## monoclinic Au2AgNa3C6 (C2/m)
DFT-HSE06 results
ΔHf: 0.27 eV/atom